First-principles data

α-cristobalite SiO2(101) surface with 4.9 single silanols/nm², etch step (*CH2)2(*O)SiF + H(g) → (*CH2)2SiF• + *OH (H• breaking the Si-O back bond, from the O side; CH2 in place of two of the site's O neighbours), 1.63 nm² supercell
functional: r2SCAN+rVV10
remark: this method missed its lab check on barriers; a lower path may exist; semilocal DFT tends to lower or remove radicals' barriers
reaction barrier measured from the adsorbed initial state: 1.67 eV
relative TS energy (separated reactants = 0): 1.58 eV
Ea,rev: 0.52 eV